Calculated properties

Task: estimate the rev-vdW-DF2 result for monoclinic Hf1 Li2 S3 (P21/m, No. 11) (remark: the crystal is unstable).
Answer: reaction energy for loss of sulfur as a solid 2.03 eV per atom

Q: What does r²SCAN+rVV10 give for rhombohedral Lu1 S2 Tl1 (R3m, No. 160) (remark: the crystal is unstable)?
A: The reaction energy for loss of sulfur as a solid is 1.72 eV per atom.